Ti2Hf3C2N3 (#44) / DFT-PBEsol / θD from elastic constants 627.4 K
Pd7In3 (C2/m), neutral Pd vacancy (site 2 of 4), 30-atom cell, Pd-rich / PET-MAD-S 1.6 (machine-learned potential) / formation energy 1.19 eV